DFT results

According to r²SCAN+rVV10, H2O adsorbed on a full inhibitor layer of acetic acid (bound by AcOH + OH* → C2H3O2* + H2O; 4.1 per nm²) on a-MoO3 with 4.1 OH/nm² (Mo native oxide model) (lateral cell area: 1.46 nm²) (remark: one patch of a glass that a learned potential made) has a shortest distance from the molecule's H to the surface's O of 2.01 Å and a net Bader charge of the adsorbed molecule of -0.01 e.
At the r²SCAN+rVV10 level, H2 adsorbed on amorphous Si3N4 with 4.3 NH2 and 4.3 NH per nm², carrying the product of N-H* + MoO2(acac)2 → N-MoO2(acac)* + Hacac (lateral cell area: 2.33 nm²) (remark: one patch of a glass that a learned potential made; the precursor's own reaction is doubtful; the reference surface relaxed to a lower form; the slab has a lower form) shows a shortest distance from the molecule's H to the surface's O of 2.82 Å and a net Bader charge of the adsorbed molecule of 0.00 e.
According to r²SCAN+rVV10, H2 adsorbed on Cu2O(100) with 5.6 bridging OH per nm² (a model of copper's native oxide), carrying the product of Mo(cht)(CO)3 → Mo(cht)(CO)2* + CO (1.43 nm² cell) (remark: the reference surface relaxed to a lower form) has a shortest distance from the molecule's H to the surface's O of 2.64 Å and a net Bader charge of the adsorbed molecule of -0.01 e.
According to r²SCAN+rVV10, H2 adsorbed on a full inhibitor layer of (dimethylamino)dimethyl(octyl)silane (bound by SiMe2(nOct)(NMe2) + H* → SiC10H23* + C2H7N; 2.8 per nm²) on non-crystalline SiO2 with 4.1 surface OH groups per square nanometer (lateral cell area: 1.45 nm²) (remark: one patch of a glass that a learned potential made; the reference surface relaxed to a lower form; the slab has a lower form) has a shortest distance from the molecule's H to the surface's O of 2.51 Å and a net Bader charge of the adsorbed molecule of 0.00 e.
At the r²SCAN+rVV10 level, bis(ethylcyclopentadienyl)ruthenium adsorbed on rutile SnO2(110), hydroxylated (terminal OH: 4.7 nm⁻², bridging OH: 4.7 nm⁻²) (lateral cell area: 1.29 nm²) (remark: an electron probably moves on adsorption; sensitive to the slab's thickness) shows a shortest distance from the molecule's H to the surface's O of 2.50 Å and a net Bader charge of the adsorbed molecule of 0.15 e.
According to r²SCAN+rVV10, H2O adsorbed on a full inhibitor layer of methanesulfonic acid (bound by MeSO3H → CH3SO3* + ½ H2; 5.7 per nm²) on clean ruthenium (0001) surface (lateral cell area: 1.57 nm²) (remark: the reference surface relaxed to a lower form) has a shortest distance from the molecule's H to the surface's O of 1.76 Å and a net Bader charge of the adsorbed molecule of -0.03 e.
According to r²SCAN+rVV10, H2 adsorbed on amorphous TiO2 with 4.1 OH per nm², carrying the product of O-H* + Ru(cymene)(chd) → O-Ru(cymene)(chd·H)* (1.46 nm² cell) (remark: one patch of a glass that a learned potential made) has a shortest distance from the molecule's H to the surface's O of 2.59 Å and a net Bader charge of the adsorbed molecule of 0.00 e.
At the r²SCAN+rVV10 level, H2 adsorbed on a full inhibitor layer of butylphosphonic acid (bound by BuPO3H2 → PC4H10O3* + H*; 3.8 per nm²) on clean C54-TiSi2(001) surface (lateral cell area: 1.57 nm²) (remark: the slab has a lower form) shows a shortest distance from the molecule's H to the surface's O of 2.49 Å and a net Bader charge of the adsorbed molecule of -0.01 e.